TASK run on As on Ga's site near the interface of HfO2 on GaAs(110), 1.1 Å into the GaAs from interface 2, the lower (110) face of GaAs against HfO2, at a site bonded to 3 As + 1 O (remark: one site in one model; a metastable level in HSE06; includes a wider rearrangement of the stack; not converged with the cell's size; the same calculation in HSE06 missed its lab check) finished: ε(0/-1) − E_VBM, GaAs = 0.97 eV
HSE06 ΔSCF on r²SCAN+rVV10 geometries run on hydroxyl-covered anatase TiO2(001) with a terminal OH density of 4.7 × 10¹⁴ cm⁻², surface Ti atom (bonded to 6 O; 1.5 Å below the adsorbate-free surface's top heavy atom) beside intact adsorbed SiHCl3, adsorbed at a surface density of 0.78 × 10¹⁴ per cm² (remark: its lab check passed, but had no case like this; the real surface's full reconstruction is left out; less sure for a transition metal in a compound) finished: binding energy offset of the titanium 2p3/2 photoemission peak from the substrate's own peak = -0.21 eV